Simulation summary

Within PBEsol on r2SCAN+rVV10 geometries, a short-circuited Pt(110)/HfO$_{2}$(001)/Pt(110) capacitor with a monoclinic (P21/c) film (8 cation planes thick, polar-phase lattice imposed, twofold axis a aligned with the polar phase's long axis, fcc platinum strained to the film, atomically sharp single-domain model) (remark: not checked against measurements; the electrode is strained by up to 6.2%; an electrode reconstructed; an electrode reconstructed in the reference capacitor) is found to have a ΔE vs. the same capacitor with a polar film of -43 meV per formula unit and an interface and electrostatic-field part of the energy difference from the polar capacitor of 0.10 J m-2.
a t-phase (P42/nmc) Hf$_{0.5}$Zr$_{0.5}$O$_{2}$(100) capacitor with shorted top and bottom Rh(110) electrodes (8 cation planes thick, ordered alloy, clamped to the polar phase's lattice, pseudocubic indices, fourfold axis in the plane along the polar phase's long axis, fcc Rh strained to fit the film, abrupt single-domain model) was studied in r2SCAN+rVV10 (remark: not checked against measurements; the film didn't stay uniform, so its phase and any polarization are only the starting ones), where its ΔE vs. the same capacitor with a polar film equals 71 meV per formula unit.